DFT results

SiGe (P$\bar{3}$m1) | GFN1-xTB (tight binding) | frequency of the lowest Γ-point optical mode (negative values denote imaginary frequencies) 67.55 cm^-1
Li$_3$ScAs$_2$Mo$_2$O$_{14}$ (P$\bar{1}$) | MACE-MPA-0 (machine-learned potential) | frequency of the lowest Γ-point optical mode (negative values denote imaginary frequencies) 72.43 cm^-1
ZnIn$_2$GeO$_6$ (I4/m) | MACE-MPA-0 (machine-learned potential) | frequency of the lowest Γ-point optical mode (negative values denote imaginary frequencies) -274.7 cm^-1
zirconium silicate (F$\bar{4}$3m), on the lattice of TiSiO4 | MACE-MPA-0 (machine-learned potential) | frequency of the lowest Γ-point optical mode (negative values denote imaginary frequencies) -251.0 cm^-1
MoCoSi$_4$ (R$\bar{3}$m) | MACE-MPA-0 (machine-learned potential) | frequency of the lowest Γ-point optical mode (negative values denote imaginary frequencies) 101.3 cm^-1
Ba$_2$AsNbO$_6$ (P4/mmm) | MACE-MPA-0 (machine-learned potential) | frequency of the lowest Γ-point optical mode (negative values denote imaginary frequencies) -410.5 cm^-1
lanthanum tantalate (P2/c), +0.5% uniaxial strain along [001] | PET-OMat-S (machine-learned potential) | frequency of the lowest Γ-point optical mode (negative values denote imaginary frequencies) 97.20 cm^-1
TaVO$_5$ (Pmn2$_1$) | PET-OMAD-S+D3(BJ) (machine-learned potential) | frequency of the lowest Γ-point optical mode (negative values denote imaginary frequencies) 14.89 cm^-1
ZrPI, sheet, +2% biaxial strain in its plane | DFT (LDA) | frequency of the lowest Γ-point optical mode (negative values denote imaginary frequencies) 91.41 cm^-1
lead zirconate (P4mm) | DFT (PBEsol) | frequency of the lowest Γ-point optical mode (negative values denote imaginary frequencies) -57.10 cm^-1 | ε$_∞$ (isotropic average) 6.199 | direction-averaged n(0) 2.490 | Δn (n$_e$ − n$_o$) -0.073; vs experiment: PbZrO3 (Pbam): electronic permittivity = 4.8, refractive index = 2.16 (at 589 nm, least principal value)
InGaN2 (P-4m2), +0.5% biaxial strain in the (001) plane | PET-OMAD-S (machine-learned potential) | frequency of the lowest Γ-point optical mode (negative values denote imaginary frequencies) 142.4 cm^-1
Sn$_3$SiO$_8$ (C2) | DFT (PBEsol) | frequency of the lowest Γ-point optical mode (negative values denote imaginary frequencies) 65.94 cm^-1